Computed values

Q: What does HSE06-D3(BJ)//r²SCAN+rVV10 give for the reaction O-H* + O-SiH3* → (O)2SiH2* + H2 (later ligand exchange; following O-H* + SiH3(NiPr2) → O-SiH3* + HNiPr2; the grafted Si is bonded to one O of the surface) on OH-terminated α-cristobalite SiO₂(101) with 4.9 OH nm⁻² as single silanols (1.63 nm² supercell) (remark: r2SCAN+rVV10 missed its lab check on barriers)?
A: The activation energy is 1.73 eV and the ΔE‡_rev (adsorbed products → TS) is 2.33 eV.